DFT results

monoclinic AgBi<sub>8</sub>Cu<sub>7</sub>O<sub>8</sub>S<sub>8</sub> in Pm, monoclinic (NM calculation) was studied in r2SCAN+rVV10, where its ρ equals 8.30 g/cm³ and its atomization energy per atom equals 3.92 eV/atom. tetragonal Ag<sub>2</sub>BeGeS<sub>4</sub> in I-4, tetragonal was studied in r2SCAN, where its bulk modulus K equals 71 GPa. Within isotropic Eliashberg theory in r2SCAN, CsCl-type InLa in Pm-3m, cubic (spin-orbit: if heavy) is found to have an isotropic Migdal–Eliashberg critical temperature of 0.0 K. Within r2SCAN, tetragonal AlZn<sub>3</sub> in P4/mmm, tetragonal is found to have a ρ<sub>ph</sub>(300 K) along the best-conducting direction (r2SCAN) of 4.24 μΩ-cm, a resistivity anisotropy ρ<sub>max</sub>/ρ<sub>min</sub> (r2SCAN) of 1.10, a phonon-limited resistivity at 77 K from the Ziman formula (r2SCAN) of 0.80 μΩ-cm, a phonon-limited temperature coefficient of resistivity α (r2SCAN, 300 K) of 0.355 % per K, a Drude relaxation time at room temperature (r2SCAN) of 8.5 fs and a Drude plasma frequency calculated with r2SCAN of 11.46 eV. cubic Bi<sub>3</sub>Na in Pm-3m, cubic was studied in PBEsol, where its logarithmically averaged phonon energy ħω_log equals 4.8 meV, its λ<sub>L</sub> (clean limit) equals 45 nm, its ξ<sub>0</sub> (clean limit) equals 57 nm, its superconducting gap variation over the Fermi surface equals 26 % and its electron–phonon coupling constant times mean square phonon energy equals 52 meV². Within r2SCAN, cubic Au<sub>2</sub>CaSc in Fm-3m, cubic is found to have a r2SCAN resistivity of a square wire of width 8 nm at room temperature of 23.9 μΩ-cm. TiV2O7 in R-3 was studied in r2SCAN+U (remark: without LO-TO splitting), where its highest Γ-point phonon frequency equals 1062 cm-1. tetragonal Nb<sub>3</sub>TiZn in I4mm, tetragonal (spin-orbit: if heavy) was studied in anisotropic Eliashberg theory in r2SCAN, where its r2SCAN superconducting critical temperature from the anisotropic Eliashberg equations with any spin–orbit coupling (SOC) correction applied equals 10.7 K. trigonal B<sub>2</sub>S<sub>9</sub>Se<sub>6</sub>W<sub>6</sub> in P31m, trigonal was studied in r2SCAN+rVV10, where its shear modulus μ equals 31 GPa and its Young's modulus equals 78 GPa. rhombohedral BeO<sub>3</sub>Zr in R-3c, rhombohedral (temperature: 300) was studied in Boltzmann equation in r2SCAN, where its κ<sub>l</sub>,avg (300 K, phonon BTE, r2SCAN) equals 13.74 W m⁻¹ K⁻¹, its lattice thermal conductivity along the least conductive direction at room temperature (r2SCAN) equals 13.5 W m⁻¹ K⁻¹, its anisotropy factor κ<sub>lat</sub>(max)/κ<sub>lat</sub>(min) at room temperature from the BTE with the r2SCAN meta-GGA equals 1.03, its mean ratio of phonon line width to phonon frequency at room temperature (DFT-BTE, r2SCAN) equals 1.49 % and its relative coherence contribution to the lattice thermal conductivity at room temperature (BTE, r2SCAN) equals 2.78 %. orthorhombic Ag<sub>2</sub>Al in Cmcm, orthorhombic was studied in r2SCAN, where its intermediate principal plasma energy normalized to the largest equals 0.95, its solar-weighted absorptance of a planar surface equals 26 %, its localised surface plasmon Q factor (−ε<sub>1</sub>/ε<sub>2</sub>) for 1064 nm light equals 1.60, its 1064 nm reflectivity equals 86 % and its absolute reflectance anisotropy between polarizations at 1064 nm equals 11 points. The (10-16) surface of Ga2HfS4 in P3m1 was studied in r2SCAN+rVV10 (remark: may be polar), where its γ<sub>surf</sub> equals 0.71 J m⁻². manganese aluminate spinel (temperature: 300) was studied in Boltzmann equation in PET-OMat, on a structure that the potential relaxed and DFT didn't (remark: without scattering by spins), where its isotropic average of the lattice thermal conductivity κ<sub>l</sub> at room temperature from MLP-based BTE calculations equals 13.07 W m⁻¹ K⁻¹, its κ<sub>L</sub> along the highest-κ<sub>L</sub> direction (BTE, MLIP, 300 K) equals 13.07 W m⁻¹ K⁻¹, its lowest principal lattice thermal conductivity (LTC) at room temperature from a phonon BTE calculation with a machine learning potential (MLP) equals 13.07 W m⁻¹ K⁻¹, its max/min LTC anisotropy at room temperature (MLIP-BTE) equals 1.00, its Tr(κ<sub>L</sub>)/3 of the isotope-pure crystal at room temperature from the phonon Boltzmann equation with an ML interatomic potential equals 13.08 W m⁻¹ K⁻¹ and its lattice thermal conductivity κ<sub>a</sub> at room temperature (Boltzmann transport, ML potential) equals 13.07 W m⁻¹ K⁻¹. Within r2SCAN, the (21-31) facet of rhombohedral Au<sub>3</sub>S<sub>3</sub>Sb in R3c, rhombohedral (remark: may be polar) is found to have a γ<sub>surf</sub> of 0.42 J m⁻². monoclinic Al<sub>2</sub>N<sub>4</sub>ZnZr in Pc, monoclinic was studied in r2SCAN, where its net spin moment equals 0.00 μB per atom. Sn5P12S5 in P21 was studied in HSE06, where its calculated energy band gap equals 0.83 eV. trigonal calcium metatantalate (CaTa<sub>2</sub>O<sub>6</sub>) in P-31m, trigonal was studied in r2SCAN, where its net spin moment equals 0.00 μB per atom. Within HSE06, cubic CuLiMgSn in F-43m, cubic is found to have a calculated energy band gap of 0.00 eV. rhombohedral BeLiP in R3m, rhombohedral (bands: hse06, direction: fastest, kelvin: 300, field: 100, length: 50, deformation: 0.79) was studied in ensemble Monte Carlo (on r2SCAN's valleys corrected by HSE06, with an input set by hand) (remark: with an input chosen by hand), where its μ<sub>e</sub> along the field (Monte Carlo) equals 420 cm2/V·s. orthorhombic O<sub>6</sub>Pt<sub>2</sub>Ti in Pnnm, orthorhombic was studied in r2SCAN, where its κ<sub>L</sub> along the highest-κ direction at room temperature (r2SCAN, BTE) equals 27.09 W m⁻¹ K⁻¹. The (0001) surface of BaCa2Zn4ON4 in R-3m was studied in r2SCAN, where its γ<sub>surf</sub> equals 0.80 J m⁻². Within r2SCAN, tetragonal tungsten oxytetrabromide (WOBr<sub>4</sub>) in I4, tetragonal is found to have a bulk modulus K of 10 GPa. Within r2SCAN+rVV10, monoclinic Cs<sub>2</sub>Ge<sub>2</sub>Hg in C2/m, monoclinic is found to have a mean atomic volume of 41.3 Å³ per atom. Within r2SCAN, tetragonal Ge<sub>2</sub>O<sub>6</sub>Sn in P4<sub>2</sub>/mnm, tetragonal is found to have a shear modulus μ of 126 GPa and a Young's modulus of 320 GPa.